DFT results

bare tungsten(110), reaction HfCp(NMe2)3 → Hf(C5H5)(NMe2)2* + NMe2* (HfCp(NMe2)3 = (cyclopentadienyl)tris(dimethylamido)hafnium) at a full inhibitor layer of trimethoxy(phenyl)silane (bound by SiPh(OMe)3 → SiC9H13O3* + ½ H2; 1.3 per nm²), lateral cell area 1.48 nm², under 10 Pa of gas | transition-state theory on r2SCAN+rVV10 (remark: not checked against measurements; from a constrained structure, not a true saddle; with estimated vibrations) | log10 of the prefactor of the reaction from the adsorbed state in s⁻¹ (250 °C) 8.2 | log10 of the rate constant of the reaction from the adsorbed state in s⁻¹ (250 °C) -25.3
bare Cu(111), reaction [C4H9S]* + Zr(NMe2)4 → NMe2* + [C4H9S]Zr(NMe2)3* (Zr(NMe2)4 = tetrakis(dimethylamido)zirconium) at a full inhibitor layer of butanethiol (bound by BuSH → C4H9S* + ½ H2; 6.1 per nm²), 1.48 nm² cell, gas at 10 Pa | transition-state theory on r2SCAN+rVV10 (remark: not checked against measurements; a higher saddle may lie on the way; a surface atom is drawn up, over an unknown barrier; an inhibitor lifts off the surface, over an unknown barrier; from a constrained structure, not a true saddle; with estimated vibrations) | log10 of the prefactor of the reaction from the adsorbed state in s⁻¹ (250 °C) 10.7 | log10 of the rate constant of the reaction from the adsorbed state in s⁻¹ (250 °C) -18.1
amorphous Si3N4 with 4.3 NH2 and 4.3 NH per nm², reaction N-H* + MoO2Cl2 → N-MoO2Cl* + HCl at a full inhibitor layer of 1,2-ethanedithiol (bound by ethanedithiol + NH2* → C2H5S2* + NH3; 3.4 per nm²), less one molecule per cell,, 1.16 nm² cell, gas at 10 Pa | transition-state theory on r2SCAN+rVV10 (remark: not checked against measurements; an unconfirmed saddle; its edge-sharing tetrahedra may be unusually reactive; one patch of a glass that a learned potential made; the reference layer relaxed to a lower form; the slab has a lower form; with estimated vibrations) | log10 of the prefactor of the reaction from the adsorbed state in s⁻¹ (400 °C) 13.2 | log10 of the rate constant of the reaction from the adsorbed state in s⁻¹ (400 °C) 5.8
bare Ru(0001), reaction Ru(dmbd)(CO)3 → C9H9O3Ru* + H* (by C-H scission; Ru(dmbd)(CO)3 = tricarbonyl(2,3-dimethylbutadiene)ruthenium) at a full inhibitor layer of butanal (bound by butanal → C4H7O* + ½ H2; 3.8 per nm²), less one molecule per cell,, 1.57 nm² cell, gas at 10 Pa | transition-state theory on r2SCAN+rVV10 (remark: not checked against measurements; with estimated vibrations) | log10 of the prefactor of the reaction from the adsorbed state in s⁻¹ (250 °C) 13.1 | log10 of the rate constant of the reaction from the adsorbed state in s⁻¹ (250 °C) 1.6
OH-terminated amorphous SiO2 (4.1 OH nm⁻²), reaction O-[C4H12NSi]* + Mo(NtBu)2(NMe2)2 → O-Mo(NtBu)2(NMe2)* + [C4H12NSi]NMe2 (Mo(NtBu)2(NMe2)2 = bis(tert-butylimido)bis(dimethylamido)molybdenum) at a full inhibitor layer of bis(dimethylamino)dimethylsilane (bound by SiMe2(NMe2)2 + H* → SiC4H12N* + C2H7N; 2.1 per nm²), less one molecule per cell,, lateral cell area 1.45 nm², under 10 Pa of gas | transition-state theory on r2SCAN+rVV10 (remark: not checked against measurements; one patch of a glass that a learned potential made; the reference layer relaxed to a lower form; the slab has a lower form; with estimated vibrations) | log10 of the prefactor of the reaction from the adsorbed state in s⁻¹ (250 °C) 7.8 | log10 of the rate constant of the reaction from the adsorbed state in s⁻¹ (250 °C) -7.7
bare (100) face of TiN, reaction [C4H9S]* + Mo(PhEt)2 → [C4H9S]Mo(PhEt)* + PhEt (Mo(PhEt)2 = bis(ethylbenzene)molybdenum) at a full inhibitor layer of butanethiol (bound by BuSH → C4H9S* + ½ H2; 5.6 per nm²), lateral cell area 1.78 nm², under 10 Pa of gas | transition-state theory on r2SCAN+rVV10 (remark: not checked against measurements; from a constrained structure, not a true saddle; its electronic state is in doubt; the reference layer relaxed to a lower form; with estimated vibrations) | log10 of the prefactor of the reaction from the adsorbed state in s⁻¹ (250 °C) 12.8 | log10 of the rate constant of the reaction from the adsorbed state in s⁻¹ (250 °C) -44.0
bare molybdenum(110), reaction Mo(NtBu)2(NMe2)2 → Mo(NtBu)2(NMe2)* + NMe2* (Mo(NtBu)2(NMe2)2 = bis(tert-butylimido)bis(dimethylamido)molybdenum) at a full inhibitor layer of butylphosphonic acid (bound by BuPO3H2 → PC4H10O3* + ½ H2; 5.9 per nm²), less one molecule per cell,, lateral cell area 1.54 nm², under 10 Pa of gas | transition-state theory on r2SCAN+rVV10 (remark: not checked against measurements; a surface atom is drawn up, over an unknown barrier; from a constrained structure, not a true saddle; its electronic state is in doubt; the inhibitors move aside, over an unknown barrier; the reference layer relaxed to a lower form; the top may be a constrained point on the way into the layer; with estimated vibrations) | log10 of the prefactor of the reaction from the adsorbed state in s⁻¹ (250 °C) 9.5 | log10 of the rate constant of the reaction from the adsorbed state in s⁻¹ (250 °C) -72.8
amorphous Al2O3 with 7.2 OH per nm², reaction MoCl5 → MoCl4* + Cl* at a full inhibitor layer of 1,3-diisopropylimidazol-2-ylidene (bound by IiPr → IiPr*; 0.9 per nm²), 1.11 nm² cell, gas at 10 Pa | transition-state theory on r2SCAN+rVV10 (remark: not checked against measurements; from a constrained structure, not a true saddle; one patch of a glass that a learned potential made; the slab has a lower form; with estimated vibrations) | log10 of the prefactor of the reaction from the adsorbed state in s⁻¹ (400 °C) 13.2 | log10 of the rate constant of the reaction from the adsorbed state in s⁻¹ (400 °C) 5.3
amorphous HfO2 with 6.7 F per nm², reaction BuSH → SBu* + H* (by S-H scission; BuSH = butanethiol), 1.19 nm² cell, gas at 10 Pa | transition-state theory on r2SCAN+rVV10 (remark: this method missed its lab check on sticking probabilities; includes a rearrangement of the surface; one patch of a glass that a learned potential made; the slab has a lower form; with estimated vibrations) | log10 of the prefactor of the reaction from the adsorbed state in s⁻¹ (250 °C) 12.7 | log10 of the rate constant of the reaction from the adsorbed state in s⁻¹ (250 °C) 4.2
dimerized Si(100)-(2×1) surface saturated with one H atom per dimer atom, reaction Si-H* + Ru(EtCp)(dmpd) → Si-Ru(dmpd)* + EtCpH (with further changes of bonds; Ru(EtCp)(dmpd) = (2,4-dimethylpentadienyl)(ethylcyclopentadienyl)ruthenium), lateral cell area 1.18 nm², under 10 Pa of gas | transition-state theory on r2SCAN+rVV10 (remark: this method missed its lab check on sticking probabilities; a lower path may exist; crowded by its periodic images; the saddle covers only part of the step; with estimated vibrations) | log10 of the prefactor of the reaction from the adsorbed state in s⁻¹ (250 °C) 13.2 | log10 of the rate constant of the reaction from the adsorbed state in s⁻¹ (250 °C) -2.2